First-principles data

Cu3AsO4 (I-42m) / r²SCAN with spin–orbit coupling (remark: The undoped crystal's own electrons and holes change the coefficient by 10 μV/K or more up to 10²¹ per cm³ at 300 K, up to 10²¹ at 600 K and up to 10²¹ at 900 K, and the second set's often at heavier doping and lower temperature too. Those values, of which some even have their sign reversed, hang on the overlap, and on giving electrons and holes the same relaxation time. r2SCAN can close a real gap. HSE06 gives these bands a gap of 0.39 eV) / intrinsic carrier concentration at room temperature: 5.8e+20 cm⁻³ / intrinsic carrier concentration at 600 K: 8.1e+20 cm⁻³ / intrinsic carrier concentration at 900 K: 1.1e+21 cm⁻³
Ca2PtSnO6 (P21/c) / r²SCAN with spin–orbit coupling / intrinsic carrier concentration at 900 K: 2.9e+16 cm⁻³